DFT results

r2SCAN+rVV10 run on C₁₇H₁₄AgClN₂O₅ (space group P2₁/m) finished: cell volume per atom = 10.5 Å³/atom
r2SCAN+U run on SrYCr₂O₈ (space group F222) finished: zz component of the Sr electric-field-gradient tensor in its principal axis system = -0.73 ×10²¹ V/m², electric field gradient asymmetry η at the strontium nucleus = 0.73, abs(C_Q) for Sr = 5.41 MHz, frequency of the uppermost Sr NQR line = 0.861 MHz, zz component of the Y electric-field-gradient tensor in its principal axis system = 4.84 ×10²¹ V/m², electric field gradient asymmetry η at the yttrium nucleus = 0.03
r2SCAN+rVV10 run on BaPbSe₂ (space group Pmm2) finished: m_e* = 0.28 m₀
r2SCAN+rVV10 run on IrTe₂Br (space group R3m) finished: valence-band separation E_v1 − E_v2 = 0.00 eV